Compound & Case & Functional & Remark & E$_F$ − E$_C$ (rigid-band approximation, undoped host at the same electron concentration) [eV] & Rigid-band DOS at E$_F$ of the host at the same n-type carrier concentration [per eV per cm³] \\
\hline
heavily Y-doped ZnO (P6₃mc) at a doping level of 5.9×10²⁰ cm⁻³ (1.39% of Zn replaced) & neutral dopants in a periodic supercell, undoped r2SCAN lattice parameters, without SOC & LAK on r²SCAN geometries & not checked against measurements & 0.835 & 1.4e+21 \\